Computed values

compound, space group, system, method, remark, result
adsorbed niobium cluster of 4 atoms on clean monoclinic HfO2(-111), -, "most stable structure located, not reacted with the substrate", rev-vdW-DF2, the same calculation in r2SCAN+rVV10 missed its lab check; rests on an intact structure that is metastable against reacting with the surface, energy per atom to break the cluster up completely into isolated adatoms on the surface 2.33 eV; E_(N−1) + E1 − EN (adsorbed clusters and isolated adatom) 2.84 eV
formation of W* and Cl* from WCl* on Si-terminated tetragonal WSi2(112) precovered with 14.5 × 10¹⁴ O atoms/cm², -, A = 1.24 nm², r2SCAN+rVV10//rev-vdW-DF2, "the same calculation in rev-vdW-DF2 missed its lab check on clean surfaces' barriers; the surface itself rearranges; the layer rearranges into a higher form than its reference, and a lower one may exist; the layer has a lower arrangement that the search missed; the barrier may be too high, as the path starts above the reactants' lowest state; may include a further rebuilding of the surface; no saddle, and the path may rise further", "forward barrier on the proposed reaction coordinate, measured from the adsorbed reactant 1.11 eV"
monoclinic ZrO2, P21/c, "(N(O)–Ti(Zr)) defect complex, charge 0, spin 1/2, on the O site with 3 Zr at a mean 2.09 Å, about C1 symmetry, nucleus: Ti with 6 O at 1.86 to 2.35 Å and 1 N at 1.96 Å, part of the defect, 1.96 Å from the atom with the most spin", hybrid DFT (HSE06), not checked against measurements; this charge is never the stable one, e²qQ/h of ⁴⁷Ti -31.0 MHz; quadrupolar asymmetry parameter ηQ 0.66
Si0.5Ge0.5(100)-(2×1):H (one H per dimer atom), -, "etch step (*Ge)2(*SiH)Ge• + Br2(g) → (*Ge)2(*SiH)GeBr + Br(g) (the dangling bond taking Br from Br2), in-plane cell area of 1.22 nm²", RPBE//r2SCAN+rVV10, not checked against measurements; one random arrangement of the alloy; other bonds change too; the by-product is still bonded, desorption energy of the gas-phase product 0.58 eV
gas-phase oxidative addition Cu(hfac) + SiH2Cl2 → Cu(SiH2Cl)(hfac)Cl, -, hfac: hexafluoroacetylacetonate, ωB97X-D3(BJ), "a species has a lower, rearranged form; a species is a high-lying triplet, not what would really form", "q(Cu) (Hirshfeld, product) 0.59 e"
"bare diamond(100), with symmetric dimers (2×1)", -, "surface C atom (bonded to H and 3 C; 0.1 Å above the adsorbate-free surface's top heavy atom) beside reacted acetic acid (split into C2H3O2 (on C) and H (on C)), θ = 0.99 nm⁻²", r2SCAN+rVV10, other products may be lower, bonded C–H distance 1.09 Å; shortest C–C bond length 1.51 Å; maximum C–C bond length 1.60 Å
reaction C2H4* → 2 CH2* on Si-terminated PtSi(011) (axes b < a < c) precovered with 15.8 Si per nm², -, A = 1.58 nm², harmonic transition-state theory on r2SCAN+rVV10//rev-vdW-DF2, "the same calculation in rev-vdW-DF2 missed its lab check on clean surfaces' barriers; the surface itself rearranges; the layer rearranges into a higher form than its reference, and a lower one may exist; the barrier may be too high, as the path starts above the reactants' lowest state; the search may have missed a lower arrangement of the layer", log10 k_fwd (s⁻¹) at 200 °C -13.2; log10 k_fwd (s⁻¹) at 300 °C -8.5; log10 k_fwd (s⁻¹) at 400 °C -5.1
metathesis reaction MoO2Cl2 + GeH4 → MoH(O)2Cl + GeH3Cl in the gas phase, -, -, ωB97M-V//ωB97X-D3(BJ), -, Eckart tunneling correction factor for the highest transition state at 100 °C 1.1; Eckart tunneling correction factor for the highest transition state at 200 °C 1; Eckart tunneling correction factor for the highest transition state at 300 °C 1; Eckart tunneling correction factor for the highest transition state at 400 °C 1